DFT results

At the DFT-PBEsol level, the (101) surface of Ca5Pd4Ag (P4/mmm) (13.7 Å film) shows a near-Fermi-level density of states (DOS, window half-width ≈ 0.2 eV) of 0.491 states/eV per atom.
According to DFT-r2SCAN, a (100)-oriented surface of AgCuAl (No. 107) (4.7 Å slab) has a near-Fermi-level density of states (DOS, window half-width ≈ 0.2 eV) of 0.274 states/eV per atom.
According to AM05, a thin film exposing the (10-10) face of LiLaAg2P2 (≈15-Å-thick layer with the outermost Ag substituted by In, indices in the ordered crystal's lattice basis) has a near-Fermi-level density of states (DOS, window half-width ≈ 0.2 eV) of 0.219 states/eV per atom.
At the r2SCAN+rVV10 level, a (11-20)-oriented surface of Ru2CoNi2Al3 (No. 160) (6.1 Å slab) shows a near-Fermi-level density of states (DOS, window half-width ≈ 0.2 eV) of 0.525 states/eV per atom, a DOS spin polarization near EF of -20.46 % and a highest spin moment of any atom of 2.234 μB.
At the DFT-PBEsol level, the (110) surface of YNb2Ru3 (P4/mmm) (4.4 Å film) shows a near-Fermi-level density of states (DOS, window half-width ≈ 0.2 eV) of 0.751 states/eV per atom.
At the SOGGA level, the (100) surface of La4CoBi2 (I4/mmm) (5.0 Å film) shows a near-Fermi-level density of states (DOS, window half-width ≈ 0.2 eV) of 1.051 states/eV per atom.
At the DFT-PBEsol level, the (110) surface of Ta3Mo4Cr (P4/mmm) (4.5 Å film) shows a near-Fermi-level density of states (DOS, window half-width ≈ 0.2 eV) of 1.300 states/eV per atom.
At the WC level, a (110)-oriented surface of NbW3 (No. 225) (6.7 Å slab) shows a near-Fermi-level density of states (DOS, window half-width ≈ 0.2 eV) of 1.051 states/eV per atom.
At the DFT-r2SCAN level, In5N3P2 (No. 160) shows a near-Fermi-level density of states (DOS, window half-width ≈ 0.2 eV) of 0.071 states/eV per atom.
At the mBEEF level, the (311) surface of VMo (Fd-3m) (11.0 Å film) shows a near-Fermi-level density of states (DOS, window half-width ≈ 0.2 eV) of 0.909 states/eV per atom.
According to DFT-PBEsol, a (110)-oriented surface of Mg8La (No. 139) (13.6 Å slab) has a near-Fermi-level density of states (DOS, window half-width ≈ 0.2 eV) of 0.633 states/eV per atom.
At the DFT-PBEsol level, Ni2Ag2In5Bi (No. 156) shows a near-Fermi-level density of states (DOS, window half-width ≈ 0.2 eV) of 0.472 states/eV per atom, a GH of 15.49 GPa, a Hill Young's modulus EH of 43.40 GPa, an elastic stiffness coefficient c11 of 109.5 GPa, an elastic stiffness coefficient c12 of 74.02 GPa and an elastic stiffness coefficient c13 of 57.02 GPa.
At the HSE03 level, a (11-20)-oriented surface of HfZr2NbN4 (No. 160) (4.8 Å slab) shows a near-Fermi-level density of states (DOS, window half-width ≈ 0.2 eV) of 0.411 states/eV per atom.
According to PBEsol+SOC, the (001) surface of Ru2Co3 (Immm) (12.6 Å film) has a near-Fermi-level density of states (DOS, window half-width ≈ 0.2 eV) of 1.612 states/eV per atom, a highest spin moment of any atom of 1.596 μB and a maximum absolute site-resolved orbital moment m_orb of 0.091 μB.
At the vdW-DF-cx level, Mg3La4Y (No. 123) shows a near-Fermi-level density of states (DOS, window half-width ≈ 0.2 eV) of 1.195 states/eV per atom.
At the DFT-PBEsol level, a (110)-oriented surface of Ti4RhCo (No. 123) (8.5 Å slab) shows a near-Fermi-level density of states (DOS, window half-width ≈ 0.2 eV) of 1.218 states/eV per atom and a highest spin moment of any atom of 0.000 μB.
At the DFT-PBEsol level, the (001) surface of Au12Ge (Im-3) (7.7 Å film) shows a near-Fermi-level density of states (DOS, window half-width ≈ 0.2 eV) of 0.409 states/eV per atom.
According to vdW-DF-cx, the (110) surface of CrIr2Zn (P4/mmm) (9.6 Å film) has a near-Fermi-level density of states (DOS, window half-width ≈ 0.2 eV) of 0.711 states/eV per atom.
At the DFT-r2SCAN level, a (10-10)-oriented surface of Mn2ZnC (No. 194) (9.7 Å slab) shows a near-Fermi-level density of states (DOS, window half-width ≈ 0.2 eV) of 0.417 states/eV per atom, a DOS spin polarization near EF of -30.46 % and a highest spin moment of any atom of 3.412 μB.
At the DFT-PBEsol level, a (100)-oriented surface of CoAl3 (No. 136) (6.2 Å slab) shows a near-Fermi-level density of states (DOS, window half-width ≈ 0.2 eV) of 0.689 states/eV per atom.
At the DFT-PBEsol level, a thin film exposing the (100) face of TaSiP (ca. 8 Å thick, in the ordered crystal's own setting) shows a near-Fermi-level density of states (DOS, window half-width ≈ 0.2 eV) of 0.442 states/eV per atom.
At the DFT-PBEsol level, a (11-20)-oriented surface of Hf2TaC2N (No. 156) (4.8 Å slab) shows a near-Fermi-level density of states (DOS, window half-width ≈ 0.2 eV) of 0.495 states/eV per atom.
According to DFT-r2SCAN, a thin film exposing the (100) face of HfPt2Cu (approximately 8 Å in thickness, {110}-oriented in the parent tetragonal frame, lithium in place of the outermost copper) has a near-Fermi-level density of states (DOS, window half-width ≈ 0.2 eV) of 0.708 states/eV per atom.
At the DFT-r2SCAN level, the (110) surface of HfCu2 (I4/mmm) (11.5 Å film) shows a near-Fermi-level density of states (DOS, window half-width ≈ 0.2 eV) of 0.423 states/eV per atom.